Calculated properties

## CuI2Br (P21/m)
evGW0@r²SCAN results
theoretical energy gap: 1.3 eV

## AsSe2 (C2, monoclinic), two-dimensional crystal, 2 layers
HSE06+D3 results
remark: doubtful
VBM depth below vacuum: 5.7 eV

## Sc4C2SbTe (P-6m2, hexagonal)
hybrid DFT (HSE06) results
remark: doubtful: it includes the strain energy of another functional's geometry
E_form: -1.0 eV atom⁻¹

## SnAg3Se3 (R-3, rhombohedral), Ge atom occupying a Sn lattice site, 1 in 4
SOGGA results
remark: doubtful: the cells may differ in a second way, such as a distortion that only some of them made, so their differences needn't come from the stated change
electronic density of states near the Fermi level (within about 0.4 eV): 0.276 states/eV per atom